## Pt5TlSi (#123), r2SCAN structure
HSE06 results
ballistic conductance per unit area across the (001) plane: 0.408 ×10¹⁵ S/m²
ballistic conductance per unit area across the (100) plane: 0.539 ×10¹⁵ S/m²
ballistic conductance per unit area across the (110) plane: 0.533 ×10¹⁵ S/m²
ballistic conductance per unit area across the (101) plane: 0.523 ×10¹⁵ S/m²
ballistic conductance per unit area across the (111) plane: 0.532 ×10¹⁵ S/m²

## WNi4 (I4/m), r2SCAN structure
r2SCAN with spin–orbit coupling results
ρ₀λ product along a (constant mean free path approximation): 15.9 ×10⁻¹⁶ Ω m²
ρλ along the c axis at constant λ: 8.84 ×10⁻¹⁶ Ω m²
ρλ product (constant mean free path, from the direction-averaged conductivity): 12.6 ×10⁻¹⁶ Ω m²

## the third intermediate in the aqueous oxidation of the Ge-Ge bond of GeF3-GeH3 (a cluster model of germanium) by H2O2, 3 further explicit waters, etchant at 1 mol/L, multistep oxidation; at this point: with the bond broken and nothing in its place
ωB97M-V/SMD//B3LYP-D4 results
intrinsic atomic orbital partial charge on the central germanium atom: 1.01 e
leaving-germanium IAO charge: 0.83 e

## pseudomorphic Zr overlayer on bare TiN(111)-Ti
r2SCAN+rVV10 results
remark: this method missed its lab check on wetting; the slab's magnetism may be an artefact
layer 1 addition energy per atom, relative to the equilibrium bulk metal (negative: wets): -0.17 eV
ΔE per atom for adding monolayer 2 from unstrained bulk metal: 0.19 eV
ΔE per atom for adding monolayer 3 from unstrained bulk metal: 0.11 eV
Δγ = (E_ML/sub − E_sub − N E_bulk)/A: -0.35 J m-2
mean adatom binding energy in the first ML, gas-phase atom reference (positive = bound): 6.12 eV